Simulation summary

Compound, Symmetry, System, Theory, Remark, Result, lab value
Au5Ag6Ga, Immm, -, MACE-MPA-0 (machine-learned potential), -, polycrystalline shear modulus in the Voigt-Reuss-Hill approximation 21.43 GPa; Hill-averaged Young's modulus 59.77 GPa; VRH Poisson's ratio 0.395; longitudinal sound velocity vl (polycrystalline) 3.057 km/s; transverse acoustic velocity vT in polycrystalline form 1.276 km/s; Debye temperature from elastic wave velocities 164.3 K, -
Ag6InAl, P4/mmm, "neutral Ag vacancy (next to 8 Ag and 4 Al), 32-atom cell", r2SCAN+rVV10+SOC, -, electronic DOS in a window of about ±0.4 eV centered on the Fermi energy 0.307 states/eV per atom, -
RuNi, P3m1, -, r2SCAN+rVV10, -, electronic DOS in a window of about ±0.2 eV centered on the Fermi energy 1.173 states/eV per atom, -
ZrTiSi2O8, I-4m2, -, DFT (PBEsol), -, V/N 10.3 A^3/atom, -
MgBe3C4N8, I222, -, PET-OMat-S (machine-learned potential), -, V/N 10.6 A^3/atom, -
(100) TiRu4Ge3 surface, I4/mmm, 8.5 Å slab, r2SCAN meta-GGA, -, electron work function 4.71 eV, -
ThPo2Br2, C2/m, -, PET-MAD-S 1.6 (machine-learned potential), without LO-TO splitting, ω_max(Γ) 170 1/cm, -
Ga2O3, Pbcn, "(010) surface, 5.0 Å film", HSE06 hybrid DFT, -, calculated band gap Eg 2.92 eV, "bulk Ga2O3 (β, C2/m): optical gap 4.55 eV (single crystal, (010) face, UV transmission)"